DFT results

r²SCAN + one-dimensional multiphonon theory with HSE06 coupling predicts that beryllium incorporated on the carbon sublattice in 4H-SiC (P63mc, hexagonal) (quasi-cubic C site, spin moment 3 μB in charge state +1 and 2 μB in charge state 0) (remark: one charge is never the lowest (negative U); the same atoms are lower as another defect; the spin is unsure; such values missed their lab check badly, and real capture can be far faster) has a direct nonradiative multiphonon hole capture cross section at T = 300 K, initial charge state 0 of 3.2e-16 cm². transition-state theory on ωB97M-V//r²SCAN+rVV10 predicts that the reaction NH2* + BuSH → SBu* + NH3 (BuSH = butanethiol) on NH2-terminated α-cristobalite SiO2(101) (4.9 NH2/nm²) (10 Pa gas pressure, 1.63 nm² cell) (remark: r2SCAN+rVV10 missed its lab check on sticking probabilities; a higher saddle may lie on the way; the slab has a lower form; the surface is metastable, as it has a lower form) has an activation energy for reaction out of the adsorbed state from the Arrhenius equation at 250 °C of 1.14 eV, a log10 of the surface reaction rate constant relative to the adsorbed state, k in s⁻¹, T = 250 °C of -0.2, a common logarithm of the rate coefficient for the reverse process (per second) at 250 °C of 10.6 and a log10 of the probability of reaction per gas-surface collision at 250 °C of -11.8. r²SCAN+rVV10 predicts that a shorted capacitor of wurtzite Al0.67Sc0.33N (0001) between Si-ended CoSi2(111) electrodes (8 cation planes thick, ordered alloy with zigzag chains of the rarer cation, fluorite-type CoSi2 strained to fit the film, abrupt single-domain model, polarized from bottom to top, with one N moved from the film's outermost layer into the electrode at the top interface, one per 83 Å², neutral cell, planes counted from the interface that the polarization points away from) (remark: not checked against measurements; an electrode reconstructed) has a DOS at the Fermi level in cation layer 1 of 0.012 per eV per cation, a DOS at the Fermi level in cation layer 2 of 0.0012 per eV per cation, a DOS at the Fermi level in cation layer 3 of 0.00016 per eV per cation, a DOS at the Fermi level in cation layer 4 of 6.2e-05 per eV per cation, a DOS at the Fermi level in cation layer 5 of 0.00031 per eV per cation and a DOS at the Fermi level in cation layer 6 of 0.0012 per eV per cation. PBEsol + Landauer transport gives the (21-33) twin boundary in hcp Ti (remark: the same calculation in r2SCAN missed its lab check; a lower structure may exist; may depend on the cell's size; its magnetic state is unsure) an areal resistance of 2.24 fΩ m², a mean electron reflectance of 59.1 % and a Landauer conductance per unit area of 0.2640 ×10¹⁵ S/m².